Relaxed structures from a DFT study of an O vacancy near the interface of amorphous La2O3 on amorphous HfO2

They can include metastable forms and reference structures, such as a clean host or a free molecule. Learned potentials proposed many of the starting structures, and made any amorphous part.

A periodic cell (Hf80La72O267, charge -1, net moment 1 μB), relaxed in HSE06:
419
Lattice="11 11 0 -11 11 0 0 0 24.8596" pbc="T T T"
La -9.026 9.175 0.103
La 1.991 9.152 0.078
La 1.202 4.675 0.289
O 4.425 6.155 0.331
Hf -1.332 7.12 0.346
La 1.188 15.676 0.269
O 4.427 17.146 0.299
Hf -1.338 18.122 0.341
O -2.708 13.171 0.359
O 8.281 13.167 0.364
O 0.578 7.393 0.865
La -3.414 10.53 0.89
La 7.588 10.528 0.889
O -10.277 10.842 0.881
O 0.739 10.826 0.865
O 0.58 18.388 0.853
La -6.598 12.933 1.093
La 4.396 12.921 1.086
O -2.154 8.518 1.448
O 0.314 3.019 1.5
La -3.395 4.345 1.465
O 0.326 14.013 1.484
La -3.396 15.352 1.459
O -2.133 19.522 1.458
O -5.096 8.572 1.57
O 5.93 8.568 1.603
O -1.499 5.634 1.723
O -1.484 16.623 1.705
O 2.902 8.561 2.046
O -8.111 8.565 2.058
O -4.961 11.585 2.273
O 6.035 11.587 2.266
O -7.165 14.751 2.403
O 3.808 14.751 2.384
La 4.042 5.957 2.839
La 4.037 16.948 2.826
O -4.613 5.707 3.046
La -10.201 11.781 2.978
La 0.8 11.77 2.962
O 3.283 11.811 3.139
O -4.602 16.708 3.056
La -6.423 9.762 3.219
La 4.58 9.761 3.217
O -7.716 11.811 3.151
La 0.813 7.946 3.304
La 0.802 18.949 3.308
La -3.283 7.69 3.413
La -3.286 18.701 3.415
O -2.837 3.477 3.541
O -1.457 11.188 3.452
O 9.544 11.196 3.464
O -2.828 14.477 3.534
La -0.353 4.254 3.67
O 1.596 5.849 3.674
La -0.352 15.25 3.665
O 1.593 16.858 3.701
La -3.397 12.247 4
La 7.596 12.243 4.003
O 1.034 2.58 4.526
O -1.244 7.848 4.46
O -4.4 9.358 4.501
O 6.607 9.373 4.513
O -9.884 9.99 4.463
O 1.121 9.989 4.456
O 1.027 13.57 4.517
La -7.487 13.74 4.547
La 3.506 13.736 4.536
O -1.248 18.855 4.466
O 4.288 4.946 5.035
O -7.125 8.234 5.027
O 3.883 8.227 5.019
O 4.282 15.941 5.018
La -4.405 4.529 5.235
La -4.395 15.534 5.227
O -5.179 13.281 5.271
O 5.81 13.276 5.266
La -1.099 10.062 5.668
La 9.896 10.067 5.676
O -3.663 6.647 5.807
O -0.905 15.369 5.844
O -3.662 17.651 5.81
O -0.902 4.368 5.851
La -8.329 10.429 6.216
La 2.673 10.434 6.21
O -2.554 11.851 6.172
O 8.44 11.855 6.177
La 2.628 17.387 6.335
La 2.642 6.396 6.357
O 0.697 7.6 6.541
La -5.296 8.248 6.53
La 5.712 8.256 6.53
O 0.696 18.607 6.541
La -1.377 6.545 6.617
La -1.377 17.547 6.617
O -8.127 12.926 6.742
O 2.869 12.926 6.735
La 0.561 2.633 6.898
La 0.556 13.628 6.892
O -5.917 10.463 7.124
O 5.084 10.465 7.126
O 0.602 10.841 7.148
O -10.4 10.844 7.154
La -4.424 12.234 7.404
La 6.572 12.238 7.407
O 1.709 15.525 7.644
O 1.716 4.529 7.652
O -1.854 8.805 7.653
O -1.858 19.806 7.658
O -7.949 8.721 7.843
O 3.049 8.723 7.827
O 4.319 5.836 7.92
O 4.312 16.838 7.9
O -4.535 14.503 8.031
O 6.463 14.518 8.002
La -7.075 14.5 8.294
La 3.918 14.5 8.286
La 0.651 8.85 8.531
La 0.651 19.848 8.535
O -1.37 5.933 8.902
O -1.376 16.935 8.901
O -5.082 8.162 9.087
O 5.92 8.164 9.091
O 0.5 2.372 9.308
O 0.5 13.364 9.304
La -6.651 9.979 9.364
La 4.348 9.973 9.361
O -3.556 11.273 9.509
O 7.444 11.279 9.514
La -3.273 4.802 9.582
O -6.547 12.363 9.587
O 4.454 12.361 9.583
La -3.276 15.808 9.596
La -2.943 8.999 9.663
La 8.056 9 9.67
La 0.585 4.919 9.899
La 0.572 15.913 9.895
La 3.973 6.638 9.995
O 1.706 7.092 10.009
O -8.908 10.329 10.023
O 2.096 10.323 10.018
La 3.959 17.651 9.967
O 1.692 18.095 10.011
La -1.29 12.023 10.207
La 9.716 12.021 10.208
O 2.885 4.043 10.377
O -0.755 9.65 10.364
O 2.881 15.049 10.364
O -0.754 20.646 10.37
O -1.866 3.373 10.567
O -1.849 14.389 10.572
La -8.862 12.447 10.704
La 2.132 12.435 10.705
O -5.112 15.101 11.146
O 5.892 15.093 11.132
La -4.894 12.804 11.309
La 6.115 12.792 11.308
O -7.081 8.592 11.554
O 3.921 8.582 11.562
O -3.15 5.941 11.752
La 1.324 8.85 11.76
O -3.164 16.948 11.76
La 1.313 19.856 11.762
O -2.668 12.201 12.132
O 8.345 12.193 12.14
O 0.089 1.371 12.207
O 0.074 12.363 12.208
O 4.415 5.907 12.342
O -3.348 9.548 12.317
O 7.652 9.546 12.315
O 4.421 16.911 12.316
O 0.92 4.679 12.408
O -0.218 7.144 12.371
O -7.167 12.682 12.384
O 3.831 12.685 12.376
O 0.915 15.67 12.401
O -0.224 18.139 12.372
La 3.133 3.949 12.788
Hf -4.64 5.156 12.822
La 3.137 14.955 12.751
Hf -4.644 16.159 12.846
La -1.402 3.252 12.887
La -1.403 14.25 12.891
La -2.339 7.681 13.102
La -2.345 18.679 13.11
O -8.973 10.724 13.219
O 2.018 10.733 13.208
Hf -6.766 7.713 13.317
Hf 4.233 7.713 13.335
O -3.812 14.323 13.364
O 7.19 14.322 13.355
O 2.231 18.474 13.548
O 2.227 7.487 13.56
Hf -2.977 10.986 13.62
Hf 8.034 10.975 13.624
O -4.99 11.778 13.59
O 6.01 11.78 13.591
O -4.775 7.199 13.67
O 6.223 7.199 13.69
Hf 0.728 6.183 13.811
Hf 0.726 17.176 13.802
Hf -7.145 11.381 14.001
Hf 3.845 11.394 14.003
Hf 0.403 0.593 14.121
O -1.155 9.89 14.119
O 9.875 9.903 14.104
Hf 0.388 11.582 14.122
O -6.606 9.446 14.418
O 4.385 9.457 14.414
O -1.417 1.53 14.544
O -1.442 12.517 14.541
O -5.805 15.38 14.493
O 5.205 15.388 14.472
O 1.339 2.289 14.61
O 1.309 13.278 14.615
O -0.42 4.579 14.716
O -0.423 15.581 14.718
O -3.105 5.852 14.837
O -3.096 16.853 14.834
O 2.376 5.045 14.883
O 2.374 16.022 14.867
O -0.697 7.254 15.03
Hf -4.729 13.472 14.968
Hf 6.272 13.466 14.956
O -0.685 18.257 15.033
O -6.808 12.981 15.09
O 4.183 13.009 15.075
O -3.359 8.959 15.444
O 7.677 8.99 15.41
O -6.556 7.057 15.466
O 4.448 7.073 15.487
Hf -4.459 7.119 15.744
O -3.533 11.763 15.667
O 7.489 11.79 15.652
Hf 6.551 7.127 15.769
O -8.29 10.871 15.912
O 2.701 10.887 15.892
Hf 1.127 3.721 15.954
Hf 1.11 14.707 15.959
O -2.943 3.325 16.061
Hf -1.606 5.47 16.15
Hf -1.292 8.948 16.065
O -2.967 14.302 16.071
Hf 4.106 15.889 16.114
Hf -1.28 19.963 16.055
O -0.017 0.019 16.181
Hf 4.13 4.919 16.168
O -0.035 11.009 16.18
Hf -1.6 16.497 16.151
Hf -7.067 9.097 16.411
Hf 3.946 9.117 16.41
O -5.895 11.005 16.502
O 5.112 11.042 16.469
Hf -1.75 12.455 16.669
Hf 9.285 12.46 16.664
O 2.9 3.435 16.865
O 0.396 5.661 16.891
O -5.561 14.024 16.882
O 5.446 14.031 16.871
O 2.891 14.431 16.863
O 0.403 16.659 16.887
Hf -4.182 10.244 17.035
Hf 6.83 10.288 17.021
O -2.303 7.207 17.061
O -2.314 18.229 17.051
O -0.3 2.899 17.16
O -5.079 5.576 17.196
O -5.259 8.442 17.207
O 2.216 8.392 17.173
O 5.78 8.507 17.155
Hf -7.234 12.533 17.176
Hf 3.76 12.524 17.179
O -0.325 13.896 17.159
O -5.058 16.578 17.189
O 2.209 19.367 17.176
O -2.189 10.445 17.435
O 8.829 10.453 17.424
Hf 1.434 10.352 17.547
Hf -9.558 10.347 17.561
O 3.344 17.039 17.637
O 3.347 6.06 17.669
O -0.166 8.949 17.739
O -0.161 19.961 17.742
Hf -3.912 14.698 17.865
Hf 7.11 14.667 17.858
O -2.247 4.894 18.04
O 1.832 12.378 18.043
O -2.254 15.912 18.035
O -9.142 12.37 18.059
O 3.476 10.349 18.233
O -3.099 12.84 18.216
O 7.913 12.832 18.198
Hf 1.439 6.601 18.298
O -7.526 10.277 18.273
Hf 1.427 17.591 18.305
O 1.414 4.52 19.025
Hf -6.168 6.239 18.97
O -4.761 10.286 18.986
O 6.283 10.348 18.974
O 1.417 15.507 19.009
O -0.879 1.054 19.121
Hf 4.772 6.282 19.126
O -0.883 12.039 19.131
O -6.377 12.645 19.137
O 4.614 12.662 19.14
Hf 0.584 2.641 19.17
Hf -2.109 6.521 19.195
O -2.528 8.501 19.244
Hf 0.562 13.625 19.161
Hf -2.133 17.528 19.208
O 8.477 8.511 19.254
Hf -1.148 10.003 19.337
Hf 9.85 10.017 19.331
O -4.156 6.512 19.628
O -10.075 10.299 19.582
O 0.936 10.275 19.571
O -4.194 17.559 19.607
O -0.155 17.948 19.634
O 4.371 4.434 19.745
O -0.148 6.95 19.659
O 4.446 15.546 19.836
O 4.709 8.202 19.861
Hf 4.472 10.736 19.931
Hf -6.538 10.767 19.942
O -3.989 14.434 19.863
O 7.024 14.417 19.857
O 2.705 6.653 20.073
O -6.222 7.92 20.099
Hf 6.665 8.633 20.13
O 2.709 17.63 20.092
Hf -4.321 8.611 20.16
O -1.052 3.298 20.316
Hf -2.576 12.856 20.344
Hf 8.446 12.859 20.349
O -1.074 14.294 20.306
Hf 2.463 4.682 20.832
O -2.525 10.751 20.79
O 8.502 10.764 20.801
O 1.715 13.606 20.836
Hf -5.764 13.841 20.773
Hf 5.256 13.818 20.779
Hf 2.423 15.666 20.826
O 1.726 2.62 20.85
O -7.852 9.63 21.168
O 3.178 9.685 21.226
O -1.936 5.847 21.292
O -0.667 9.116 21.254
O -1.949 16.87 21.275
O -0.664 20.101 21.252
O -5.265 9.947 21.407
O 5.779 9.964 21.413
O 0.672 5.212 21.54
Hf -9.781 9.93 21.487
Hf 1.24 9.924 21.483
O 0.634 16.203 21.505
O 4.143 12.051 21.648
O -4.291 12.696 21.638
O 6.723 12.689 21.634
O -6.883 12.044 21.654
Hf 3.692 7.621 21.785
O -3.437 7.935 21.812
O 7.505 7.925 21.816
Hf -0.17 7.02 21.941
Hf -7.399 7.63 21.853
Hf -0.201 18.013 21.931
O -7.269 14.495 22.047
O 3.73 14.491 22.02
Hf -0.887 4.038 22.273
Hf -0.909 15.035 22.263
O 6.117 15.227 22.313
O -4.909 15.271 22.292
O -1.905 2.196 22.413
O 1.524 8.11 22.425
O -1.907 13.189 22.412
O 1.529 19.107 22.437
Hf -3.643 5.931 22.506
Hf -2.421 9.556 22.531
Hf 8.542 9.55 22.533
Hf -3.692 16.952 22.528
O 3.062 5.867 22.617
O 2.987 16.825 22.595
O -5.624 6.669 22.697
O -9.907 11.429 22.696
O 1.088 11.434 22.682
Hf -8.517 13.008 22.824
Hf 2.491 12.992 22.802
Hf -6.005 10.702 23.123
Hf 4.996 10.682 23.118
O 0.636 3.112 23.373
O -2.606 4.385 23.423
O -1.296 8.071 23.375
O 0.636 14.12 23.357
O -2.623 15.39 23.405
O -1.318 19.067 23.364
Hf -3.736 13.561 23.49
Hf 7.26 13.559 23.487
Hf 4.527 4.774 23.615
O 4.155 8.769 23.647
Hf 4.51 15.751 23.615
O -0.396 5.734 23.677
O -6.894 8.806 23.653
O -0.402 16.736 23.66
O -4.312 9.425 23.836
O 6.7 9.427 23.849
O -1.928 10.727 23.968
O 9.073 10.724 23.957
O -7.625 11.567 24.132
O 3.371 11.554 24.119
O -4.936 11.97 24.2
O 6.056 11.971 24.189
O 3.058 3.365 24.398
O 3.075 14.368 24.369
O -3.582 6.613 24.451
O -3.573 17.623 24.464
La -0.528 1.421 24.571
Hf -5.316 7.731 24.649
La -0.514 12.416 24.56
Hf 5.672 7.717 24.671
O -5.124 14.611 24.773
O 5.861 14.616 24.777

A periodic cell (Hf80La72O267, charge -2), relaxed in HSE06:
419
Lattice="11 11 0 -11 11 0 0 0 24.8596" pbc="T T T"
La 2.027 9.143 0.05
La -9.03 9.155 0.078
La 1.113 15.7 0.249
O -3.419 17.675 0.179
O 4.51 6.176 0.347
Hf -1.396 7.1 0.316
O -2.651 13.393 0.257
O 4.418 17.144 0.293
Hf -1.357 18.144 0.348
O 8.256 13.163 0.359
La 1.1 4.721 0.473
O 0.501 7.483 0.813
O 0.765 10.822 0.821
O 0.663 18.321 0.775
La 7.573 10.564 0.853
O -10.266 10.823 0.893
La -3.379 10.467 0.959
La -6.495 12.931 1.113
La 4.37 12.917 1.063
La -3.399 15.492 1.374
La -3.439 4.314 1.471
O -2.192 8.458 1.495
O 5.968 8.693 1.539
O 0.341 13.973 1.477
O -1.897 19.634 1.541
O 0.265 2.909 1.559
O -1.484 5.547 1.637
O -5.099 8.569 1.568
O -1.308 16.599 1.718
O 2.891 8.474 2.063
O -8.115 8.596 2.058
O -4.893 11.566 2.325
O 6.028 11.628 2.25
O 3.805 14.726 2.388
O -6.713 14.677 2.542
La 4.004 5.95 2.745
La 4.006 16.925 2.835
O 1.507 5.579 2.886
La 0.77 11.735 2.912
La -10.128 11.739 2.996
O -4.618 16.853 3.025
O -4.643 5.681 3.057
O 3.256 11.758 3.115
La 0.782 7.833 3.191
La -6.416 9.723 3.244
La 4.588 9.758 3.154
O -7.655 11.803 3.248
La 0.738 18.936 3.212
La 7.765 7.779 3.317
O -1.556 11.2 3.313
La -3.307 7.627 3.455
O -2.868 14.572 3.49
O -2.866 3.447 3.554
La -0.419 4.099 3.635
O 9.619 11.286 3.567
La -0.345 15.237 3.627
O 1.579 16.872 3.706
La 7.574 12.181 4.035
La -3.374 12.352 4.018
O -1.211 7.738 4.432
O 1.052 9.901 4.368
O 1.115 2.564 4.538
O -4.396 9.283 4.544
O 6.702 9.479 4.46
O -9.863 9.922 4.463
O 1.011 13.516 4.493
La 3.488 13.686 4.521
O -1.253 18.856 4.473
La -7.442 13.744 4.603
O 4.145 5.086 5.01
O -7.105 8.148 5.013
O 3.976 8.336 5.036
La -4.463 15.664 5.015
O 4.247 15.886 5.023
La -4.445 4.483 5.27
O 5.789 13.236 5.279
O -5.117 13.416 5.465
La -1.107 10.001 5.603
La 9.913 10.054 5.681
O -3.64 6.585 5.826
O -0.902 15.34 5.824
O -3.669 17.663 5.771
O -0.826 4.3 5.863
La 2.679 10.36 6.129
O -2.464 11.846 6.141
La -8.319 10.395 6.219
O 8.407 11.817 6.221
La 2.582 17.358 6.305
O 0.789 7.448 6.515
La 5.856 8.392 6.459
La 2.823 6.412 6.596
La -1.323 6.466 6.601
La -5.317 8.16 6.552
La -1.401 17.515 6.601
O 0.657 18.566 6.591
O 2.841 12.883 6.708
O -8.086 12.859 6.765
La 0.618 2.605 6.916
La 0.526 13.583 6.855
O -5.891 10.394 7.135
O 5.071 10.49 7.122
O 0.617 10.719 7.072
O -10.385 10.818 7.154
La -4.352 12.114 7.429
La 6.565 12.261 7.44
O -1.772 8.748 7.6
O 1.689 15.465 7.628
O -1.943 19.786 7.636
O 1.803 4.49 7.708
O -7.958 8.675 7.827
O 3.073 8.656 7.789
O 6.483 14.559 7.945
O 4.268 16.807 7.874
O 4.504 5.616 8.086
La 3.871 14.471 8.247
La -7.056 14.351 8.407
La 0.661 8.802 8.49
La 0.65 19.813 8.548
O -4.494 14.024 8.75
O -1.339 5.938 8.912
O -1.394 16.905 8.88
O -5.061 8.065 9.085
O 5.922 8.167 9.091
O 0.53 2.332 9.325
La 4.342 9.938 9.337
O 0.485 13.277 9.269
La -6.652 9.892 9.384
O -3.494 11.094 9.462
O 7.44 11.296 9.536
La -3.251 4.802 9.577
La -2.894 8.881 9.632
O 4.456 12.344 9.57
La 8.046 9.001 9.674
O -6.637 12.221 9.668
La -3.275 15.805 9.687
La 0.629 4.877 9.925
La 0.526 15.859 9.889
O 1.796 7.028 9.991
O -8.914 10.257 10.034
O 2.103 10.282 9.981
La 3.928 17.582 9.963
O 1.672 18.059 10.016
La 4.074 6.559 10.104
La -1.31 11.981 10.209
La 9.717 12.024 10.22
O -0.728 9.625 10.324
O 2.865 15.007 10.349
O 2.896 3.95 10.447
O -0.764 20.637 10.369
O -1.831 3.383 10.57
O -1.706 14.484 10.614
La 2.129 12.401 10.683
La -8.868 12.364 10.79
O 5.914 15.083 11.114
La -4.915 12.879 11.194
La 6.108 12.774 11.31
O -5.163 15.174 11.256
O -7.09 8.54 11.539
O 3.935 8.565 11.583
O -3.155 5.962 11.732
La 1.347 8.823 11.732
O -3.201 17.003 11.759
La 1.309 19.831 11.771
O -2.706 12.24 12.084
O 0.077 1.379 12.229
O 8.345 12.211 12.153
O 0.059 12.312 12.199
O -3.319 9.561 12.307
O 7.66 9.573 12.311
O 4.413 16.879 12.315
O 0.935 4.692 12.43
O 4.391 5.921 12.443
O -0.211 7.15 12.368
O -7.135 12.697 12.4
O 3.819 12.666 12.36
O 0.923 15.655 12.407
O -0.225 18.113 12.364
Hf -4.636 5.155 12.805
La 3.126 14.925 12.76
La -1.393 3.257 12.902
La 3.146 3.922 12.852
La -1.369 14.238 12.9
Hf -4.632 16.196 12.931
La -2.337 7.694 13.105
La -2.333 18.707 13.094
O 2.015 10.721 13.194
O -8.944 10.77 13.17
Hf -6.768 7.687 13.311
Hf 4.217 7.737 13.383
O 7.193 14.329 13.355
O -3.78 14.357 13.399
O 2.209 7.528 13.592
Hf -2.995 11.024 13.587
Hf 8.047 10.983 13.637
O -4.978 11.788 13.597
O 6.003 11.789 13.597
O 2.225 18.471 13.56
O -4.775 7.197 13.657
O 6.221 7.256 13.717
Hf 0.729 6.197 13.824
Hf 0.725 17.167 13.804
Hf -7.101 11.391 14.003
Hf 3.83 11.402 14.011
Hf 0.436 0.603 14.132
O -1.163 9.888 14.121
Hf 0.377 11.549 14.119
O -1.068 20.921 14.067
O -6.617 9.431 14.395
O 4.383 9.481 14.445
O -1.466 12.493 14.528
O -5.793 15.398 14.54
O 5.215 15.401 14.463
O -1.394 1.539 14.556
O 1.349 2.324 14.614
O 1.268 13.275 14.603
O -0.414 4.595 14.731
O -0.427 15.58 14.714
O -3.101 5.86 14.829
O -3.109 16.859 14.794
O 2.378 5.078 14.917
Hf 6.255 13.477 14.945
O 2.37 16.009 14.864
O -0.705 7.262 15.032
O 4.153 13.051 15.045
Hf -4.717 13.501 14.979
O -0.688 18.264 15.016
O -6.802 13.002 15.091
O 7.729 9.061 15.347
O -3.376 8.962 15.441
O -6.559 7.043 15.452
O 4.455 7.1 15.535
O 7.497 11.839 15.637
Hf -4.462 7.116 15.74
O -3.55 11.79 15.686
Hf 6.58 7.18 15.773
O -8.315 10.87 15.884
O 2.677 10.905 15.871
Hf 1.134 3.746 15.972
Hf 1.099 14.698 15.958
Hf -1.269 19.993 16.019
O -2.932 3.364 16.066
Hf -1.313 8.95 16.065
O -2.962 14.341 16.084
Hf 4.113 15.877 16.106
Hf -1.625 16.481 16.119
O -0.015 0.031 16.175
Hf 4.139 4.951 16.212
Hf -1.619 5.466 16.16
O -0.06 11.014 16.181
Hf -7.085 9.091 16.389
Hf 3.957 9.145 16.441
O -5.921 10.996 16.465
O 5.106 11.107 16.454
Hf -1.77 12.46 16.675
Hf 9.295 12.491 16.666
O 2.906 3.447 16.877
O 0.385 5.691 16.916
O 5.432 14.05 16.858
O -5.553 14.052 16.902
O 2.877 14.44 16.868
O 0.385 16.662 16.872
Hf -4.204 10.245 17.02
Hf 6.837 10.382 17.036
O -2.35 18.242 16.992
O -2.327 7.204 17.058
O 5.852 8.607 17.069
O -0.306 2.931 17.165
O -5.072 5.578 17.194
O -5.279 8.442 17.19
O 2.215 8.411 17.186
Hf -7.248 12.541 17.168
Hf 3.733 12.538 17.179
O -0.346 13.903 17.151
O -5.05 16.628 17.225
O 2.188 19.36 17.15
O -2.215 10.453 17.439
O 8.839 10.478 17.404
Hf 1.407 10.362 17.536
Hf -9.568 10.351 17.556
O 3.364 17.038 17.62
O 3.319 6.051 17.707
O -0.186 8.952 17.736
O -0.184 19.982 17.73
Hf -3.913 14.74 17.893
Hf 7.1 14.677 17.856
O -9.156 12.379 18.042
O 1.793 12.395 18.024
O -2.236 15.935 18.023
O -2.254 4.897 18.061
O -7.543 10.264 18.25
O 3.448 10.419 18.186
O 7.876 12.824 18.171
O -3.112 12.879 18.232
Hf 1.44 6.622 18.312
Hf 1.454 17.581 18.268
Hf -6.168 6.233 18.977
O -4.778 10.285 18.971
O 6.295 10.406 18.988
O 1.408 15.507 18.998
O -0.91 1.081 19.101
O 1.398 4.538 19.052
O -0.903 12.041 19.126
O -6.406 12.62 19.11
O 4.584 12.661 19.129
Hf -2.028 17.584 19.137
Hf 0.573 2.654 19.188
Hf 4.772 6.297 19.169
Hf -2.104 6.522 19.215
O -2.531 8.497 19.244
O 8.435 8.526 19.22
Hf 0.536 13.632 19.156
Hf -1.159 10.006 19.344
Hf 9.823 10.041 19.314
O 4.721 8.307 19.462
O -4.159 6.509 19.638
O -10.108 10.337 19.574
O 0.924 10.273 19.562
O -0.088 17.993 19.578
O -0.139 6.966 19.685
O -4.13 17.439 19.674
O 4.316 4.408 19.764
O 4.443 15.531 19.826
Hf -6.56 10.749 19.932
Hf 4.445 10.698 19.899
O 7.009 14.401 19.856
O -4.028 14.48 19.896
O 2.773 6.67 20.122
O -6.223 7.93 20.085
Hf 6.613 8.612 20.093
O 2.737 17.614 20.07
Hf -4.325 8.619 20.157
O -1.064 3.31 20.326
Hf -2.608 12.859 20.341
O -1.109 14.31 20.277
Hf 8.433 12.866 20.354
O -2.552 10.754 20.784
O 8.498 10.776 20.799
O 1.694 13.61 20.825
Hf -5.857 13.807 20.783
Hf 5.231 13.794 20.762
Hf 2.404 15.667 20.822
O 1.677 2.607 20.866
Hf 2.444 4.695 20.854
O -7.885 9.614 21.12
O -1.903 16.953 21.14
O 3.16 9.587 21.159
O -0.681 20.083 21.219
O -1.949 5.852 21.294
O -0.686 9.136 21.262
O 5.698 9.857 21.393
O -5.284 9.95 21.405
Hf -9.803 9.927 21.474
Hf 1.236 9.903 21.48
O 0.621 16.225 21.501
O 0.667 5.228 21.575
O -6.909 12.037 21.644
O 4.111 12.001 21.622
O -4.319 12.683 21.61
O 6.691 12.665 21.634
Hf -7.41 7.637 21.836
Hf 3.801 7.602 21.822
O -3.46 7.946 21.812
O 7.489 7.909 21.794
Hf -3.995 16.88 21.829
Hf -0.238 18.024 21.941
Hf -0.185 7.038 21.974
O 3.716 14.472 22.005
O -7.383 14.481 22.096
Hf -0.983 15.08 22.216
O -5.112 15.171 22.23
Hf -0.888 4.04 22.297
O 6.099 15.222 22.308
O -1.933 2.207 22.401
O -1.92 13.205 22.398
O 1.522 19.102 22.412
Hf -3.664 5.93 22.493
O 1.454 8.146 22.508
Hf 8.534 9.532 22.52
Hf -2.458 9.577 22.545
O 3.11 5.917 22.625
O 2.98 16.822 22.578
O -5.641 6.674 22.688
O -9.908 11.396 22.725
O 1.085 11.431 22.655
Hf 2.458 12.996 22.787
Hf -8.574 13.027 22.893
O -2.827 15.516 23.039
Hf -5.986 10.742 23.129
Hf 4.986 10.661 23.107
O 0.6 14.136 23.327
O 0.608 3.092 23.41
O -2.627 4.386 23.421
O -1.369 8.068 23.369
Hf -3.757 13.634 23.43
O -1.288 19.116 23.39
Hf 7.244 13.556 23.474
O 4.212 8.747 23.631
O -6.898 8.83 23.633
Hf 4.486 15.746 23.608
O -0.503 16.719 23.638
Hf 4.504 4.76 23.667
O -0.423 5.743 23.691
O -4.315 9.432 23.845
O 6.757 9.406 23.812
O 9.045 10.755 23.915
O -1.951 10.733 23.998
O 3.368 11.532 24.097
O -7.599 11.608 24.142
O 6.05 11.945 24.183
O -4.897 11.991 24.211
O -3.609 6.612 24.445
O 3.049 14.367 24.354
O 3.03 3.42 24.517
La -0.532 12.439 24.531
La -0.535 1.396 24.6
Hf -5.339 7.738 24.639
Hf 5.871 7.636 24.654
O -5.121 14.622 24.752
O 5.837 14.599 24.768
